First-principles data

According to DFT-r2SCAN, tetragonal VFe₂Co₃Pd₆ (space group P4/mmm, #123) has a maximum on-site magnetic moment of 3.05 Bohr magnetons, a μ_0M_s of 0.77 T and a spin polarization ratio at the Fermi energy (absolute value) of 66 %.
According to DFT-r2SCAN, monoclinic La₃GdW₆O₂₄ (space group C2, #5) (remark: the magnetic order is undecided) has a maximum on-site magnetic moment of 6.90 Bohr magnetons, a μ_0M_s of 0.16 T and an energy of the lowest non-ferromagnetic order relative to the ferromagnetic state of 0.0 meV per magnetic atom.
According to DFT-r2SCAN, Fe2W4O11Te2 (space group Cmmm) has a maximum on-site magnetic moment of 2.99 Bohr magnetons, a μ_0M_s of 0.00 T, a spin polarization ratio at the Fermi energy (absolute value) of 0.00 % and an energy of the lowest non-ferromagnetic order relative to the ferromagnetic state of -64 meV per magnetic atom.
According to DFT-r2SCAN, CoPt (space group R-3m) has a maximum on-site magnetic moment of 2.10 Bohr magnetons, a μ_0M_s of 0.97 T, a spin polarization ratio at the Fermi energy (absolute value) of 55 % and an energy of the lowest non-ferromagnetic order relative to the ferromagnetic state of 12.2 meV per magnetic atom. In experiments on CoPt (CuAuI type, P4/mmm), the ordered moment is 1.6 μB (for Co, ordered). In experiments on CoPt (L1_0, P4/mmm), the saturation magnetisation is 0.99 T (298 K).
According to r²SCAN+U, triclinic Mg₈Mo₁₆O₃₁N (space group P1, #1) has a maximum on-site magnetic moment of 1.75 Bohr magnetons, a μ_0M_s of 0.02 T and an energy of the lowest non-ferromagnetic order relative to the ferromagnetic state of -210 meV per magnetic atom.
At the DFT-r2SCAN level, rhombohedral Co₃Pd (space group R3̄m, #166) shows a maximum on-site magnetic moment of 2.07 Bohr magnetons, a μ_0M_s of 1.44 T, a spin polarization ratio at the Fermi energy (absolute value) of 57 % and an energy of the lowest non-ferromagnetic order relative to the ferromagnetic state of 4 meV per magnetic atom.
At the DFT-r2SCAN level, rhombohedral PbNbF₆ (space group R3̄m, #166) (remark: the magnetic order is undecided) shows a maximum on-site magnetic moment of 0.49 Bohr magnetons, a μ_0M_s of 0.07 T and an energy of the lowest non-ferromagnetic order relative to the ferromagnetic state of 0.0 meV per magnetic atom.
At the DFT-r2SCAN level, triclinic Bi₁₆AuZr₁₅O₅₆ (space group P1, #1) (remark: the magnetic order is undecided) shows a maximum on-site magnetic moment of 0.34 Bohr magnetons and a μ_0M_s of 0.01 T.
At the r²SCAN+rVV10 level, cubic Cd₃PtS₄ (space group P4̄3m, #215) shows a maximum on-site magnetic moment of 0.79 Bohr magnetons, a μ_0M_s of 0.00 T, a spin polarization ratio at the Fermi energy (absolute value) of 0.00 % and an energy of the lowest non-ferromagnetic order relative to the ferromagnetic state of -7.9 meV per magnetic atom.
At the DFT-r2SCAN level, Ba3Sr2Sc4NbO13 (space group P4/mmm) (remark: the magnetic order is undecided) shows a maximum on-site magnetic moment of 0.13 Bohr magnetons, a μ_0M_s of 0.00 T, a spin polarization ratio at the Fermi energy (absolute value) of 32 % and an energy of the lowest non-ferromagnetic order relative to the ferromagnetic state of 4 meV per magnetic atom.
At the r²SCAN+rVV10 level, triclinic MnVW₄Se₁₂ (space group P1, #1) shows a maximum on-site magnetic moment of 2.74 Bohr magnetons, a μ_0M_s of 0.00 T and a spin polarization ratio at the Fermi energy (absolute value) of 38 %.
At the r²SCAN+U level, triclinic Fe₂O₂(TeO₃) (space group P1̄, #2) shows a maximum on-site magnetic moment of 3.90 Bohr magnetons, a μ_0M_s of 0.00 T and an energy of the lowest non-ferromagnetic order relative to the ferromagnetic state of -42 meV per magnetic atom.
According to r²SCAN+U, triclinic Mo₇(PO₄)₆ (space group P1̄, #2) has a maximum on-site magnetic moment of 2.32 Bohr magnetons, a μ_0M_s of 0.00 T and an energy of the lowest non-ferromagnetic order relative to the ferromagnetic state of -140 meV per magnetic atom.
At the DFT-r2SCAN level, tetragonal LuCoC (space group P4₂/mmc, #131) shows a maximum on-site magnetic moment of 1.31 Bohr magnetons, a μ_0M_s of 0.00 T, a spin polarization ratio at the Fermi energy (absolute value) of 0.00 % and an energy of the lowest non-ferromagnetic order relative to the ferromagnetic state of -55 meV per magnetic atom.
According to DFT-r2SCAN, monoclinic Sm₂Sc₂SnSiO (space group C2/m, #12) (remark: 4f moments left out) has a maximum on-site magnetic moment of 0.19 Bohr magnetons, a μ_0M_s of 0.12 T, a spin polarization ratio at the Fermi energy (absolute value) of 0.00 % and an energy of the lowest non-ferromagnetic order relative to the ferromagnetic state of 5 meV per magnetic atom.
According to DFT-r2SCAN, monoclinic SrLaN₃ (space group C2/m, #12) has a maximum on-site magnetic moment of 0.37 Bohr magnetons, a μ_0M_s of 0.05 T, a spin polarization ratio at the Fermi energy (absolute value) of 2 % and an energy of the lowest non-ferromagnetic order relative to the ferromagnetic state of -11.3 meV per magnetic atom.
According to HSE06+D3, rhombohedral BiRu₃O₉ (space group R3̄, #148) has a maximum on-site magnetic moment of 1.49 Bohr magnetons, a μ_0M_s of 0.00 T and an energy of the lowest non-ferromagnetic order relative to the ferromagnetic state of -194 meV per magnetic atom.
According to DFT-r2SCAN, monoclinic Sr₁₁CaGdBi₁₁Cu₁₂S₃₆ (space group Pm, #6) (remark: the magnetic order is undecided) has a maximum on-site magnetic moment of 6.96 Bohr magnetons.
At the DFT-r2SCAN level, monoclinic AgNi₂O₄ (space group P2/m, #10) (remark: the magnetic order is undecided) shows a maximum on-site magnetic moment of 0.94 Bohr magnetons, a μ_0M_s of 0.14 T, a spin polarization ratio at the Fermi energy (absolute value) of 98 % and an energy of the lowest non-ferromagnetic order relative to the ferromagnetic state of 4 meV per magnetic atom.
At the DFT-r2SCAN level, hexagonal Ti₅Sn₄ (space group P6₃/mcm, #193) (remark: the magnetic order is undecided) shows a maximum on-site magnetic moment of 0.50 Bohr magnetons, a μ_0M_s of 0.06 T, a spin polarization ratio at the Fermi energy (absolute value) of 15 % and an energy of the lowest non-ferromagnetic order relative to the ferromagnetic state of 0.0 meV per magnetic atom.
According to DFT-r2SCAN, Ni2Pt (space group Immm) has a maximum on-site magnetic moment of 0.90 Bohr magnetons, a μ_0M_s of 0.64 T, a spin polarization ratio at the Fermi energy (absolute value) of 74 % and an energy of the lowest non-ferromagnetic order relative to the ferromagnetic state of 69 meV per magnetic atom.
According to r²SCAN+U, LiSr7Cu24O32 (space group Cmm2) (remark: the magnetic order is undecided) has a maximum on-site magnetic moment of 0.62 Bohr magnetons, a μ_0M_s of 0.00 T and a spin polarization ratio at the Fermi energy (absolute value) of 0.00 %.
At the r²SCAN+rVV10 level, triclinic MnZn₇In₁₆Sn₈Sb₃₁I (space group P1, #1) (remark: the magnetic order is undecided) shows a maximum on-site magnetic moment of 4.30 Bohr magnetons, a μ_0M_s of 0.00 T and an energy of the lowest non-ferromagnetic order relative to the ferromagnetic state of -1 meV per magnetic atom.
According to r²SCAN+U, Ti2WO6 (space group P-31m) has a maximum on-site magnetic moment of 0.94 Bohr magnetons, a μ_0M_s of 0.24 T and an energy of the lowest non-ferromagnetic order relative to the ferromagnetic state of 2 meV per magnetic atom.